S substituting for Cu at the coincidence interface of Al-terminated θ-CuAl2(001) with N-terminated WC-type TaN(0001), one solute atom per 1.08 nm², matched at 3:15 surface cells, rotated by 15°, TaN strained by 0.1% and -3.7% | r²SCAN (remark: not checked against measurements; an idealized interface, with no sites tried inside the TaN; the conductor would break within itself first; the fracture surfaces are metastable) | free-surface segregation energy from its most stable form, off the lattice sites beside an empty Cu site, in bulk CuAl2 (negative if bound) (solute on the CuAl2 fracture surface): -2.88 eV